DFT results

With r2SCAN+DMFT at 600 K with no U on the anions, paramagnetic, from the conductivity under 0.5 eV, we obtain for ZrTi3N3 (R3m) (double counting: following, bands: r2scan, kelvin: 600, wavelength: 5000) a DMFT plasma frequency from the optical conductivity below 0.5 eV of 3.78 eV.
With r2SCAN+DMFT at 600 K with no U on the anions, paramagnetic, from the conductivity under 0.5 eV, we obtain for TlNi2SbO6 (R3) (remark: as a metal, which may be false) a DMFT plasma frequency from the optical conductivity below 0.5 eV of 0.72 eV.
With r2SCAN+DMFT at 600 K with no U on the anions and a fixed double counting, paramagnetic, from the conductivity under 0.5 eV, we obtain for CoV2Se4 (C2/m) (remark: as a metal, which may be false) a DMFT plasma frequency from the optical conductivity below 0.5 eV of 2.61 eV.
With r2SCAN+DMFT at 600 K with no U on the anions, paramagnetic, from the conductivity under 0.5 eV, we obtain for ε-Ti2N (P42/mnm) a DMFT plasma frequency from the optical conductivity below 0.5 eV of 4.01 eV.
With r2SCAN+DMFT at 600 K with no U on the anions, paramagnetic, from the conductivity under 0.5 eV, we obtain for CuNi3O6 (P-1) (double counting: following, bands: r2scan, kelvin: 600, wavelength: 5000) a DMFT plasma frequency from the optical conductivity below 0.5 eV of 1.69 eV.
With r2SCAN+DMFT at 600 K with a fixed double counting, paramagnetic, from the conductivity under 0.5 eV, we obtain for Mn3Sn (Fm-3m) (double counting: fixed, bands: r2scan, kelvin: 600, wavelength: 5000) a DMFT plasma frequency from the optical conductivity below 0.5 eV of 3.34 eV.